Computed values

## Ti4Al2CN [P-3m1, No. 164], under biaxial strain of -3.6% in the (10-10) plane
PBEsol results
electronic DOS in a window of about ±0.2 eV centered on the Fermi energy: 0.429 states/eV per atom
ΔE vs. the undeformed cell: 40.39 meV per atom
mean in-plane normal stress in the tension-positive convention: -14.16 GPa

## FeCoPtNi [Pmmm, No. 47], +0.8% strain applied along the [001] axis
PBEsol results
electronic DOS in a window of about ±0.2 eV centered on the Fermi energy: 0.723 states/eV per atom
degree of spin polarisation around E_F: -46.48 %
highest spin moment of any atom: 2.886 μB
ΔE vs. the undeformed cell: 0.470 meV per atom

## WGa2B2 [Imm2, No. 44]
LDA results
remark: doubtful
electronic DOS in a window of about ±0.2 eV centered on the Fermi energy: 0.073 states/eV per atom

## PbVN2 [R-3m], at 4 GPa
RPBE results
remark: doubtful
electronic DOS in a window of about ±0.2 eV centered on the Fermi energy: 0.339 states/eV per atom